DFT results

r²SCAN on HSE06 geometries gives O on C's site next to a vacancy of Si in 4H-SiC (space group P63mc) (4H polytype, charge -1, spin 1/2, on the hexagonal site of C and the quasi-cubic site of Si, about C1 symmetry, nucleus: Si with 4 C at 1.83 to 1.90 Å, 1.83 Å from the atom with the most spin) (remark: the isotropic part lacks core polarization) an isotropic hyperfine constant a(²⁹Si) of 30.1 MHz and an anisotropic HF interaction constant b for ²⁹Si (defined by A∥ = a + 2b) of 0.85 MHz.
r²SCAN on HSE06 geometries gives interstitial Ta in β-Si3N4 (space group P63/m) (charge -2, spin 1/2, about C1 symmetry, nucleus: Si with 4 N at 1.80 to 1.95 Å and 1 Ta at 2.46 Å, 2.46 Å from the atom with the most spin) (remark: a lower, rearranged state exists; the isotropic part lacks core polarization) an isotropic hyperfine constant a(²⁹Si) of 27.3 MHz and an anisotropic HF interaction constant b for ²⁹Si (defined by A∥ = a + 2b) of 1.28 MHz.
r²SCAN on HSE06 geometries gives a defect pair of C substituting for Si and Mg substituting for Si (C$_{\mathrm{Si}}$–Mg$_{\mathrm{Si}}$) in α-quartz silicon dioxide (charge -1, spin 1/2, about C1 symmetry, nucleus: Si with 4 O at 1.60 to 1.66 Å, 1.66 Å from the atom with the most spin) (remark: the isotropic part lacks core polarization) an isotropic hyperfine constant a(²⁹Si) of 40.1 MHz and an anisotropic HF interaction constant b for ²⁹Si (defined by A∥ = a + 2b) of -0.62 MHz.
PBEsol on HSE06 geometries gives Al on Si's site next to N on Si's site in diamond cubic Si (space group Fd-3m) (charge -1, spin 1/2, about Cs symmetry, nucleus: Si with 4 Si at 2.33 to 2.35 Å, 2.33 Å from the atom with the most spin) (remark: the isotropic part lacks core polarization) an isotropic hyperfine constant a(²⁹Si) of 7.35 MHz and an anisotropic HF interaction constant b for ²⁹Si (defined by A∥ = a + 2b) of -1.20 MHz.
r²SCAN on HSE06 geometries gives a F interstitial (F$_{\mathrm{i}}$) in zinc-blende SiGe (space group F$\bar{4}$3m) (an ordered alloy, charge 0, spin 1/2, about Cs symmetry, nucleus: Si with 4 Ge at 2.38 to 2.40 Å, 5.51 Å from the atom with the most spin, mean of 2 alike) (remark: this charge is never the stable one; the isotropic part lacks core polarization) an isotropic hyperfine constant a(²⁹Si) of -33.1 MHz and an anisotropic HF interaction constant b for ²⁹Si (defined by A∥ = a + 2b) of -2.54 MHz.
DD-PBE0 on HSE06 geometries predicts that a defect pair of Si substituting for Al and a H interstitial (Si$_{\mathrm{Al}}$–H$_{\mathrm{i}}$) in sapphire (aluminium oxide) (charge +1, spin 1/2, about C1 symmetry, nucleus: Si with 6 O at 1.76 to 1.88 Å, part of the defect, 3.61 Å from the atom with the most spin) (remark: this charge is never the stable one; the isotropic part lacks core polarization) has an isotropic hyperfine constant a(²⁹Si) of -7.96 MHz and an anisotropic HF interaction constant b for ²⁹Si (defined by A∥ = a + 2b) of -0.71 MHz.